lead zirconate titanate 50/50 (space group R3m), Ce-on-Zr substitution by HSE06 (remark: this charge state isn't settled) -> distance from the Ce atom to its nearest neighbour, O (charge +4) 2.08 Å, displacement of the Ce atom from the lattice site (charge +4) 0.19 Å, distance from the Ce atom to its nearest neighbour, O (charge 0) 2.12 Å, displacement of the Ce atom from the lattice site (charge 0) 0.14 Å, distance from the Ce atom to its nearest neighbour, O (charge -1) 2.23 Å, displacement of the Ce atom from the lattice site (charge -1) 0.04 Å
YAG (Y3Al5O12) (space group Ia-3d), Ce on Y's site by DD-RSH-CAM -> distance from the Ce atom to its nearest neighbour, O (charge +1) 2.27 Å, displacement of the Ce atom from the lattice site (charge +1) 0.00 Å, distance from the Ce atom to its nearest neighbour, O (charge 0) 2.37 Å, displacement of the Ce atom from the lattice site (charge 0) 0.01 Å, distance from the Ce atom to its nearest neighbour, O (charge -1) 2.42 Å, displacement of the Ce atom from the lattice site (charge -1) 0.01 Å